First-principles data

Calculations on a surface Cu atom (bonded to 12 Cu; 3.4 Å below the surface's top heavy atom; one of 16 alike) of Cu(100), with half a layer of Cl in fourfold hollows (c(2×2)) with r2SCAN on r2SCAN+rVV10 geometries yield a net Bader charge of the copper atom in the ground state of 0.01 e and a Bader charge on Cu in the core-hole state, including the charge of the hole of 0.54 e.